DFT results

AlB2-type BaGa2 (P6/mmm); r²SCAN; mean Bader basin volume (Ba) 29.9 Å³; mean Bader basin volume (Ga) 28.4 Å³
monoclinic Al₄Zn₂Ti₃ (C2/m, monoclinic); r²SCAN; mean Bader basin volume (Ti) 12.1 Å³; mean Bader basin volume (Zn) 20.8 Å³; mean Bader basin volume (Al) 15.4 Å³
monoclinic Ba₂CaP₂O₈ (C2/m, monoclinic); r²SCAN; mean Bader basin volume (Ba) 24.9 Å³; mean Bader basin volume (Ca) 14.0 Å³; mean Bader basin volume (P) 2.8 Å³; mean Bader basin volume (O) 17.4 Å³
La2Pd4As3Te (P-4m2); r²SCAN; mean Bader basin volume (La) 22.4 Å³; mean Bader basin volume (Pd) 19.4 Å³; mean Bader basin volume (As) 20.5 Å³; mean Bader basin volume (Te) 23.9 Å³
Ce6Mg23Ge (Fm-3m); r²SCAN; mean Bader basin volume (Ce) 28.5 Å³; mean Bader basin volume (Mg) 24.8 Å³; mean Bader basin volume (Ge) 34.4 Å³
orthorhombic PtPd₂Ba₂ (Immm, orthorhombic); r²SCAN; mean Bader basin volume (Ba) 25.6 Å³; mean Bader basin volume (Pd) 23.2 Å³; mean Bader basin volume (Pt) 28.4 Å³
rhombohedral U₃PbRb₂O₁₂ (R3̄m, rhombohedral); r²SCAN; mean Bader basin volume (Rb) 33.2 Å³; mean Bader basin volume (Pb) 13.9 Å³; mean Bader basin volume (U) 14.3 Å³; mean Bader basin volume (O) 17.7 Å³
tetragonal Al₈FeY₂ (P4/mmm, tetragonal); r²SCAN; mean Bader basin volume (Y) 15.4 Å³; mean Bader basin volume (Fe) 29.1 Å³; mean Bader basin volume (Al) 17.3 Å³